Computed values

Crystal & Symmetry & Case & Method & Remark & Result \\
\hline
HfB2 & P6/mmm & V migration by the interstitial mechanism & RPBE on r2SCAN geometries & not checked against measurements; may not be converged with the cell's size & solution energy at the highest saddle point, relative to bulk V 12.07 eV \\
near-interfacial oxygen vacancy in the HfSiO$_4$/Si(001) system & - & 2.7 Å into the amorphous HfSiO4 from interface 1, the upper (001) face of Si against HfSiO4, total charge 0, reaction: the O vacancy + H2 → 2 H on its cations & HISS & one path at one site in one model; an end point may not be fully relaxed; the path dips below its end; the end differs between HSE06 and r2SCAN; not checked against measurements & final-state energy, E$_{FS}$, with the bare neutral site and H$_2$ in the gas phase as the energy zero -0.78 eV \\
a free-standing (101) film of 6 cation layers cut from tetragonal (P42/nmc) ZrO2 & - & indexed on a 3.6 × 3.6 × 5.2 Å cell, bare, doped with 1 Mg for Zr and 1 O vacancy per 45 Å² cell, dopants in the outermost cation layer & r2SCAN on r2SCAN+rVV10 geometries & the same calculation in r2SCAN+rVV10 missed its lab check; the doped film is only metastable with the dopants in the middle; includes a rearrangement of a face with the dopants in the middle & segregation energy from the film center, negative if favorable -1.032 eV per Mg \\
bixbyite In2O3 & Ia-3 & Zn on In's site next to Zr on In's site, charge +1, spin 1/2, on the In site with 6 O at a mean 2.19 Å and the In site with 6 O at a mean 2.19 Å, about C1 symmetry, nucleus: Zn with 5 O at 2.05 to 2.18 Å, part of the defect, 2.67 Å from the atom with the most spin & HSE06 & - & C$_Q$(⁶⁷Zn) -16.3 MHz; quadrupole asymmetry parameter 0.35; net unpaired spin inside the atomic Voronoi polyhedron 0.001 electrons; s-orbital spin population in the atom's PAW sphere -0.004 electrons; integrated p spin density inside the atomic PAW sphere -0.004 electrons; integrated d spin density inside the atomic PAW sphere 0.010 electrons \\
β-Si$_3$N$_4$(0001) with surface densities of 6.0 NH$_2$/nm² and 6.0 NH/nm² & - & etch step (*N)2SiF2 + HF(g) + HF(g) → (*N)SiF3 + *NH + HF(g) (HF breaking the Si-N back bond, with a second HF as the proton's relay; once the site has reacted with 1 HF; the site also has a dative bond to *NH2), simulation cell with a 1.50 nm² cross-section parallel to the surface & r2SCAN+rVV10 & this method missed its lab check on barriers; a barrierless path may exist; a higher saddle may lie on the way; a lower path may exist; the saddle covers only a later part of the step; the saddle covers only part of the step & reverse barrier height referenced to the adsorbed products 0.76 eV \\
diffusion of the O self-interstitial along the Σ13 (510)[001] symmetric tilt grain boundary in rock-salt MgO & - & with charge -2 & DD-PBE0 & the same calculation in r2SCAN missed its lab check; no finite-size charge correction & [001] migration barrier 0.51 eV \\
amorphous indium-gallium oxide (2:1 In:Ga) & - & O atom (of a hydroxyl; neighbours Ga at 2.09 Å (which has 6 O), In at 2.14 Å (4 O), In at 2.26 Å (6 O); H at 0.990 Å; 0.99 Å from the defect) at two interstitial H from a split H2 (charge 0; as one H on metal and a hydroxyl; the metals nearest to either H are In at 1.8 Å, Ga at 2.6 Å, In at 2.7 Å, In at 2.7 Å and In at 2.8 Å) & r²SCAN & such values missed their lab check; a learned potential made the glass & ¹⁷O quadrupolar coupling constant C_Q -4.57 MHz; η (EFG) 0.23 \\
CH3CH2I adsorbed on Ru(0001) precovered with 1.3 cod per nm² & - & 1.59 nm² cell, cod: 1,5-cyclooctadiene & optB88-vdW//rev-vdW-DF2 & the same calculation in rev-vdW-DF2 missed its lab check on clean surfaces & adsorption energy E$_{ads}$ (negative = bound) -1.24 eV \\
pristine GaAs (110) facet & - & N atom (bonded to 2 C and Zr; one of 2 alike) of intact adsorbed Zr(NMe2)4, adsorbate coverage of 0.74 per nm² & r2SCAN on r2SCAN+rVV10 geometries & - & Bader effective charge of nitrogen in the ground state -1.28 e; final-state Bader charge of N, including the core-hole charge -1.20 e; Bader electron gain ΔN of the adsorbate in response to core ionization (overestimates the transferred charge) 0.27; spread of the N 1s initial-state shifts across like atoms (highest minus lowest) 0.07 eV \\
alpha-GaN & - & H$_{i}$-S$_{N}$, overall spin moment 0 μB when the defect charge is +2, 1 μB when it is +1 & HSE06 & one charge is never the lowest (negative U); the pair isn't bound at some charges; such energies were too low in their lab check & E$_{abs}$ for electron photoemission to the conduction band from q = +1 (vertical) 1.18 eV; vertical emission energy for radiative hole capture at charge state +1 2.03 eV \\
gaseous IrFCl2 & - & name: dichlorofluoroiridium & binary-encounter-Bethe (BEB) theory on G0W0 levels//ωB97X-D3(BJ) & not checked against measurements & ionization rate constant K$_{iz}$ for Maxwellian electrons at T$_e$ = 2 eV 2.8e-16 m³/s; ionization rate constant K$_{iz}$ for Maxwellian electrons at T$_e$ = 3 eV 2.5e-15 m³/s; ionization rate constant K$_{iz}$ for Maxwellian electrons at T$_e$ = 5 eV 1.7e-14 m³/s; ionization rate constant K$_{iz}$ for Maxwellian electrons at T$_e$ = 10 eV 9.1e-14 m³/s \\
transition state of the gas-phase abstraction Ru(EtCp)(dmpd) + F → Ru(cyclo[C(CHCH3)CHCHCHCH])(dmpd) + HF & - & doublet path; dmpd: 2,4-dimethylpentadienyl & ωB97X-D3(BJ) & - & length of the breaking C–H bond 1.33 Å; MBO(C–H) for the breaking bond 0.52; F-H distance (forming bond) 1.20 Å; Mayer bond order between the bond-forming F and H atoms 0.41 \\
ordered Ga$_{0.875}$Al$_{0.125}$As & F$\bar{4}$3m & Cu$_{Ga}$, ordered alloy, Wyckoff position 4a, coordinated by 4 As at an average distance of 2.46 Å, chemical potentials referenced to the elemental phases & HSE06 & not checked against measurements & defect formation energy with E$_F$ halfway between the VBM and CBM 1.71 eV; q minimizing the formation energy E$_f$(q) at E$_F$ = E$_g$/2 above the VBM -2 e; formation energy at the VBM for charge state 0 2.30 eV; formation energy at the VBM for charge state -1 2.50 eV; formation energy at the VBM for charge state -2 3.19 eV \\
zinc-blende GaP & F-43m & interstitial H next to interstitial H, charge 0, D2d symmetry, local vibrational mode: the highest of 3, mainly a stretch of H-H & r²SCAN & - & change in harmonic vibrational wavenumber upon substituting deuterium for both hydrogen atoms in the defect -1203.1 cm^-1; harmonic frequency ratio r = ω(H,H)/ω(D,D) for the doubly deuterated defect 1.414 \\
amorphous gallium-zinc oxide (2:1 Ga:Zn) & - & Ga atom (bonded to 4 O; 3.90 Å from the defect) at interstitial H (charge +1; as a hydroxyl; nearest metals Ga at 2.4 Å, Zn at 2.5 Å, Zn at 2.6 Å, Ga at 2.8 Å and Ga at 3.1 Å) & LAK on r2SCAN geometries & such values missed their lab check; a learned potential made the glass & gallium-71 quadrupolar coupling C_Q -12.1 MHz \\
bare C54-TiSi2(001) & - & Ti atom (in C9H24N3Ti; bonded to 3 N, and to 2 Si and Ti of the surface) of reacted Ti(NEtMe)4 (split into C9H24N3Ti (on Si and Ti) and C3H8N (on Ti)), coverage 0.64 per nm² & RPBE ΔSCF on r2SCAN+rVV10 geometries & its lab check passed, but had no case like this; the thin slab distorts; the surface is metastable, as it has a lower form; other products may be lower; less sure for a transition metal in a compound & Ti 2p3/2 binding energy shift relative to the substrate peak 1.33 eV \\
zinc blende ZnSe & - & As$_{Se}$, overall spin moment 1 μB when the defect charge is 0, 0 μB when it is -1 & DD-r2SCAN & such values missed their lab check & vertical optical emission energy, conduction band to defect, charge 0 before capture 1.60 eV; E$_{abs}$ for electron photoemission to the conduction band from q = -1 (vertical) 2.40 eV; vertical emission energy for radiative hole capture at charge state -1 0.41 eV; vertical valence-band-to-defect transition energy, initial charge 0 1.20 eV \\
gaseous Hf(OMe)4(py) & - & name: tetramethoxo(pyridine)hafnium & G0W0@ωB97X-D3(BJ)//ωB97X-D3(BJ) & not checked against measurements & IE of occupied level 7, numbered from the top with degenerate levels merged 11.3 eV; IE of occupied level 8, numbered from the top with degenerate levels merged 13.4 eV; IE of occupied level 9, numbered from the top with degenerate levels merged 14.1 eV; IE of occupied level 10, numbered from the top with degenerate levels merged 14.2 eV; IE of occupied level 11, numbered from the top with degenerate levels merged 14.4 eV; IE of occupied level 12, numbered from the top with degenerate levels merged 14.7 eV \\
adsorbate-free (1$\bar{1}$02) surface of alpha-phase Al$_2$O$_3$ & - & etch step CH3F(g) → CH3 (on 1 O) + F (on 1 Al) (CH3F breaking its C-F bond), computational cell spanning 1.22 nm² in the surface plane & r2SCAN+rVV10 & - & scissile F–C bond length in the transition structure 2.00 Å; TS imag. freq. (lower limit) 526 cm^-1 \\
polar orthorhombic (Pca21) Hf0.5Zr0.5O2 with Gd on 6.25% of the cation sites, Ti on 3.12% of the cation sites and compensating vacancies on 1.56% of the O sites & - & stress-free, one quasi-random Zr15Hf14Gd2TiO63 cell & HSE06 & not checked against measurements & a-axis lattice constant 5.263 Å; b 5.075 Å; cell parameter c 5.102 Å \\
amorphous In-Ga-Zn oxide (In:Ga:Zn = 10:1:1) & - & O atom (neighbours In at 2.12 Å (which has 5 O), In at 2.12 Å (4 O), In at 2.16 Å (5 O); 2.52 Å from the defect) at an O vacancy holding one H (charge +1; as H on metal; the missing O was bonded to 4 In; nearest metals In at 2.1 Å, In at 2.1 Å, In at 2.5 Å, In at 2.9 Å and Zn at 3.7 Å) & LAK ΔSCF on r2SCAN geometries & not checked against measurements; a learned potential made the glass; without the cell's charged background, about 0.2 eV higher per unit of positive charge & O 1s core-level binding energy shift relative to the O average in the defect-free film 0.22 eV \\
a regular Si-Si bond near the interface of SiO2 on Si0.5Ge0.5(001) strained to Si & - & 1.6 Å into the Si0.5Ge0.5 from interface 1 & TASK & one site in one model; one charge is only metastable; the same calculation in HSE06 missed its lab check & defect transition level (+1/0) above E$_V$ of Si$_{0.5}$Ge$_{0.5}$ -1.94 eV \\
unsupported (101) nanosheet comprising 8 cationic layers of t-ZrO$_2$ (P42/nmc) & - & indexing cell: 3.6 × 3.6 × 5.2 Å, surface substitution: O → 2 F, count on each face: 4 per 45 Å² cell & one-shot HSE06 on r2SCAN+rVV10 orbitals and geometries & not checked against measurements; it may have no barrier to the lower form; only metastable & ΔE vs. bulk m-phase (P21/c) and free HF and H$_2$O at 0 K -57.8 meV per cation; ionisation energy minus that of the adsorbate-free film (taken from the bulk valence band edge, mean of both sides) 1.19 eV \\
Au adatom on Mo(100) & - & - & RPBE & the same calculation in r2SCAN+rVV10 missed its lab check on metal adatoms & adsorption energy relative to the free atom (negative = bound) -3.450 eV \\
W & Im$\bar{3}$m & solute element Sn at the (110)-oriented free surface, referenced to substitutional Sn on a mid-terrace W site in the topmost layer, unreconstructed stepped (5 4 $\bar{1}$) with 11.6 Å terraces and step edges parallel to [1$\bar{1}$1], one Sn every 8.2 Å along the step direction & r2SCAN+rVV10 on rescaled PBEsol geometries & not checked against measurements; the guest largely left this site as it relaxed & E$_{site}$ (solute replacing top-layer W at the step foot) 1.56 eV \\
the reactant complex of the gas-phase abstraction Pt(MeCp)(CH3)3 + F → Pt(cyclo[C(CH2)CHCHCHCH])(CH3)3 + HF & - & doublet & ωB97X-D3(BJ) & - & S − S(separated reactants) at 298 K and 1 bar -112.8 J/(mol K); Pt–F distance for the extra bond between the two reactants 2.04 Å; Pt-F MBO (additional reactant–reactant bond) 0.50; Hirshfeld charge of the first reactant fragment 0.40 e; fragment spin population of reactant 1 0.98 \\
tetragonal (P42/nmc) Hf0.5Zr0.5O2 with Y on 9.38% of the cation sites and V on 9.38% of the cation sites & - & stress-free, one quasi-random Hf13Zr13Y3V3O64 cell & GGA-PBEsol & not checked against measurements & one third of the trace of the optical dielectric tensor 5.49 \\
amorphous In-Ga-Zn oxide (In:Ga:Zn = 2:1:3) & - & O atom (bonded to 2 In and 1 Zn; 3.28 Å from the defect) at interstitial H (charge +1; as a hydroxyl; nearest metals In at 2.6 Å, Ga at 2.6 Å, In at 2.7 Å, In at 3.1 Å and In at 3.2 Å) & r²SCAN & not checked against measurements; a learned potential made the glass; includes a lasting rearrangement of the glass; without the cell's charged background, about 0.2 eV higher per unit of positive charge; with the core hole its sign may differ & initial-state oxygen 1s core-electron binding energy minus its mean value in the film without defects -0.28 eV; O 1s binding energy shift in the initial-state approximation, relative to the same atom without the defect -0.06 eV \\
GaCl(NiPr$_2$) + Cl channel of gas-phase GaCl$_2$(NiPr$_2$) dissociation & - & - & r2SCAN-D4//ωB97X-D3(BJ) & not checked against measurements & bond dissociation energy D_0 4.28 eV \\
amorphous In-Ga-Zn oxide (In:Ga:Zn = 3:1:2) & - & O atom (bonded to 3 In and 1 Ga; 3.79 Å from the defect) at two interstitial H from a split H2 (charge 0; as one H on metal and a hydroxyl; the metals nearest to either H are Zn at 1.6 Å, Zn at 1.9 Å, Ga at 2.3 Å, Zn at 2.5 Å and In at 2.7 Å) & LAK on r2SCAN geometries & such values missed their lab check; a learned potential made the glass; includes a lasting rearrangement of the glass; the sign means little, as η is near 1 & ¹⁷O quadrupolar coupling constant C_Q -2.95 MHz \\
Hacac adsorbed on Al/Cu-terminated η2-CuAl(001) (axes b < c < a) & - & Hacac: acetylacetone (enol) & rev-vdW-DF2 & this method missed its lab check on binding energies & Gibbs adsorption energy within the harmonic approximation at 200 °C and 10 Pa -0.88 eV; Gibbs adsorption energy within the harmonic approximation at 300 °C and 10 Pa -0.57 eV; Gibbs adsorption energy within the harmonic approximation at 400 °C and 10 Pa -0.26 eV \\
amorphous indium-gallium oxide (3:1 In:Ga) & - & O atom (bonded to 2 In and 2 Ga; 3.20 Å from the defect) at an O vacancy holding two H (charge 0; as two H on metals; the missing O was bonded to 3 In and 1 Ga; nearest metals In at 2.1 Å, Ga at 2.2 Å, In at 2.3 Å, In at 2.4 Å and In at 3.3 Å) & HSE06 on r2SCAN geometries & such values missed their lab check; a learned potential made the glass & ¹⁷O quadrupolar coupling constant C_Q 1.15 MHz \\